First-principles data

Compound, Space group, Case, Functional, Remark, Result
SnHfSrRaO6, F-43m, "indium substitutional on hafnium, 1 in 4", HSE, "doubtful: the moment doesn't fit the electron count, so bands are partly filled on this k-mesh", calculated widest band gap in the vicinity of the Fermi level 4.613 eV; calculated HOMO-LUMO gap 0.000 eV; total magnetization of the cell 0.500 μ_B; largest single-site spin moment (m_max) 0.064 μ_B
Rh2Co2TiMg3, P-4m2, -, r²SCAN, -, volume per atom 13.9 Å³ per atom